Calculated properties

With PBEsol+DMFT, we obtain for monoclinic RhSb2 (space group P2_1/c, no. 14) a highest long-lived on-site d-electron moment in the paramagnetic (PM) phase of 0.027 μB, a highest instantaneous on-site magnetic moment of the d electrons of 1.144 μB and a quasiparticle mass enhancement of 1.034. Calculations on tetragonal FeCu12In3 (space group P4/mmm, no. 123) ([100] axis strained uniaxially by +3%) with PBEsol+DMFT yield a highest long-lived on-site d-electron moment in the paramagnetic (PM) phase of 2.391 μB and a highest instantaneous on-site magnetic moment of the d electrons of 2.619 μB. With PBEsol+DMFT, we obtain for trigonal Ru2Ga2Ge (space group P-3m1, no. 164) a highest long-lived on-site d-electron moment in the paramagnetic (PM) phase of 0.059 μB, a highest instantaneous on-site magnetic moment of the d electrons of 1.467 μB and a quasiparticle mass enhancement of 1.129. With PBEsol+DMFT, we obtain for LaCoAl4 (space group Cmcm) a highest long-lived on-site d-electron moment in the paramagnetic (PM) phase of 0.084 μB, a highest instantaneous on-site magnetic moment of the d electrons of 1.328 μB and a quasiparticle mass enhancement of 1.129.